DFT-LDA run on Ag2LaSi2(100) slab in #139, thickness t = 6.4 Å finished: work function = 4.2 eV
DFT-LDA run on Cs2I3BrF2 in #107 finished: formation energy = -1.7 eV/atom